DFT results

## CH₃CH(CH₂)CH₃ transfer from adsorbed Al(CH₃CH(CH₂)CH₃)Br to the Al/Sc-terminated Al₃Sc(111) surface leaving adsorbed AlBr
r2SCAN+rVV10//rev-vdW-DF2 results
remark: the same calculation in rev-vdW-DF2 missed its lab check
forward barrier Ea,fwd, referenced to the adsorbed reactant: 1.22 eV